DFT results

DFT (r2SCAN) gives Ga$_2$AlBAs$_4$ (space group P$\bar{4}$2m, #111) a lowest optical phonon at the zone centre (negative if imaginary) of 88.12 cm⁻¹. DFT (r2SCAN) gives LiCuIn$_2$Te$_3$Se (space group Cm, #8) (remark: doubtful) a mean electron mass of 0.11 m_e. hybrid DFT (HSE06) predicts that Cu$_3$TaSSe$_3$ (space group R3m, #160) has a theoretical smallest direct gap of 3.096 eV. DFT (PBEsol) gives In$_2$Al$_3$P$_4$As (space group Imm2, #44) an energy of formation of -0.41 eV/atom. MACE-MPA-0+D3(BJ) (machine-learned potential) gives KNa$_2$Sc$_3$Se$_6$ (space group Cm, #8) a bulk modulus of 45 GPa. PET-OMat-S (machine-learned potential) gives Sn$_4$SSe$_2$Te (space group Pmm2, #25) an energy of formation of -0.38 eV/atom. DFT (r2SCAN) gives SrCa$_5$O$_6$ (space group C2/m, #12) (remark: without LO-TO splitting) a top optical phonon of 479 cm-1. DFT (LDA) gives SnSi$_4$Ge (space group Cm, #8) a density of states within about 0.4 eV of the Fermi level of 0.134 states/eV per atom. PET-OMat-S (machine-learned potential) gives CdBi$_2$Te$_2$Se$_2$ (space group C2, #5) a bulk modulus of 20 GPa. DFT (LDA) gives NbNi$_2$ (space group I4/mmm, #139) a density of states within about 0.2 eV of the Fermi level of 0.593 states/eV per atom and a mean Fermi velocity of 3.412 10⁵ m/s. DFT (r2SCAN) gives Mg4ZnTe5 (space group R3m) an energy of formation of -0.95 eV/atom. vdW-DF2 predicts that In$_4$N$_2$PAs (space group I$\bar{4}$, #82) (remark: without LO-TO splitting) has a top optical phonon of 424 cm-1. DFT (PBEsol) predicts that Au3Ag2In (space group P-6m2) (+2.25% shear strain between [11-20] and [0001]) has a lowest optical phonon at the zone centre (negative if imaginary) of 30.98 cm⁻¹. DFT (PBEsol) predicts that WH (space group P63/mmc) (-4.5% biaxial strain in the (0001) plane) (remark: without LO-TO splitting) has a top optical phonon of 1146 cm-1. r²SCAN+D3(BJ) predicts that AlGa$_3$TeSe$_2$S (space group Pm, #6) has a mean electron mass of 0.29 m_e. PET-OMAD-S (machine-learned potential) gives HfSnO4 (space group I-4m2) (+0.8% biaxial strain in the (110) plane) a volume of 13.9 Å³/atom. DFT (r2SCAN) gives Cs3KPt2H4 (space group P-4m2) a lowest optical phonon at the zone centre (negative if imaginary) of 15.74 cm⁻¹, a mean electronic relative permittivity of 3.345 and a long-wavelength refractive index (mean over directions) of 1.829. DFT (PBEsol) gives Zn7S3Te4 (space group Imm2) (remark: doubtful) a static permittivity of 11.2. MACE-MPA-0 (machine-learned potential) gives ScAl$_2$Ga$_2$N$_5$ (space group R3m, #160) a bulk modulus of 155 GPa. hybrid DFT (HSE06) gives Sr$_2$Rh$_3$Mg (space group R$\bar{3}$m, #166) a theoretical band gap of 0.00 eV. DFT (PBEsol) gives NaIn$_2$GaI$_4$ (space group P2/m, #10) (uniaxial strain ∥ [001]: +1.5%) (remark: without LO-TO splitting) a top optical phonon of 130 cm-1. hybrid DFT (HSE06) gives Cd$_3$STe$_2$ (space group Cm, #8) a theoretical band gap of 1.02 eV. hybrid DFT (HSE06) gives TaZnGaAl (space group I$\bar{4}$m2, #119) an energy of formation of -0.19 eV/atom. DFT (PBEsol) predicts that ordered CdS$_{0.5}$Te$_{0.5}$ (space group R3m, #160) (remark: without LO-TO splitting) has a top optical phonon of 282 cm-1. DFT (r2SCAN) gives delta′-niobium nitride (space group P6$_3$/mmc, #194) (uniaxial strain ∥ [0001]: -1.6%) a resistivity times mean free path, ρλ (in the basal plane) of 26.01 10⁻¹⁶ Ω m², a resistivity times mean free path, ρλ (along c) of 18.10 10⁻¹⁶ Ω m², an energy relative to the unstrained cell of 5.346 meV/atom and a uniaxial stress, positive in tension of -9.822 GPa. DFT (PBEsol) predicts that La$_2$Al$_2$SeS$_3$ (space group Cm, #8) has a shear modulus (Hill average) of 42.27 GPa, a Young's modulus (Hill average) of 105.7 GPa, a highest zone-centre vibration of the computed cell of 379.1 cm⁻¹, an energy of mixing from LaAlSe2 and LaAlS2 in the Pm structure of 23.03 meV/atom, a Poisson's ratio (Hill average) of 0.250 and a longitudinal speed of sound in a polycrystal of 5.164 km/s. hybrid DFT (HSE06) gives HgSnSTe (space group C2/m, #12) (lattice parameters set to PbSnSTe values) a density of states within about 0.2 eV of the Fermi level of 0.365 states/eV per atom. MACE-MPA-0 (machine-learned potential) predicts that Sc4PAsBi2 (space group P2/m) (at 0.5 GPa) (remark: without LO-TO splitting) has a top optical phonon of 308 cm-1. r²SCAN+D3(BJ)-ATM predicts that LaLu$_3$Te$_4$F$_4$ (space group Imm2, #44) has a theoretical smallest direct gap of 1.250 eV. hybrid DFT (HSE06) predicts that ordered Ta$_{0.25}$Nb$_{0.75}$As (space group C2, #5) has an energy of formation of -0.84 eV/atom. DFT (PBEsol) gives Y6InSnC2 (space group Fm-3m) (on the lattice of Y6SnGeC2) a lowest optical phonon at the zone centre (negative if imaginary) of 62.62 cm⁻¹. SevenNet-l3i5 (machine-learned potential) predicts that RbAgAlF$_6$ (space group C2, #5) (remark: doubtful) has a lowest optical phonon at the zone centre (negative if imaginary) of 58.21 cm⁻¹.